Computed values

crystal; symmetry; case; functional; remark; surface energy per unit area [J/m2]
monoclinic Sn2MoO6 (1 0 -1) surface; P2_1/c; -; r2SCAN; -; 0.54
monoclinic Na4Sn2Bi5 (2 0 -1) surface; P2/m; -; r2SCAN+rVV10; perhaps lowered by a distortion; 0.31
orthorhombic dicesium trisulfide (1 1 1) surface; Cmc2_1; -; r2SCAN+rVV10; -; 0.26
orthorhombic La5IrIn2 (1 1 0) surface; Pbam; -; r2SCAN+rVV10; -; 1.03
monoclinic Hg4In5Te (0 0 1) surface; C2/m; -; r2SCAN+rVV10; -; 0.54
monoclinic AgCd2InS4 (1 1 -1) surface; Cm; -; r2SCAN+rVV10; -; 0.51
CaIr2Ge2; I4/mmm; (105) surface; r2SCAN; -; 1.25
tetragonal Cu6TaNbTe8 (0 0 1) surface; P-4m2; -; r2SCAN+rVV10; -; 0.55
monoclinic Ba2GeP2 (1 1 -1) surface; P2_1/c; -; r2SCAN+rVV10; -; 0.63
monoclinic As2SeS2 (1 1 0) surface; P2_1/c; -; r2SCAN+rVV10; -; 0.26
tetragonal β-bismuth sesquioxide (1 0 0) surface; -; -; r2SCAN; -; 0.39
In5GeSb3Te; P1; (232) surface; r2SCAN+rVV10; -; 0.57